With r²SCAN, we obtain for YAgZrS₄ in Imma, #74 a conduction-band effective mass of 0.44 m_0.

With r2SCAN shifted to the HSE06 gap, we obtain for K₃PdH₅ in P4/mbm, #127 a direct optical absorption onset E_onset at 1 μm⁻¹ of 4.18 eV, a computed blueshift of the absorption onset from the bandgap of 0.05 eV, a direct optical absorption onset E_onset at 10 μm⁻¹ of 4.73 eV, an α at 589 nm (direct transitions only) of 0.00 per μm and a maximum theoretical PV efficiency for a 0.5-micrometer-thick absorber (direct absorption only) of 0.0 %.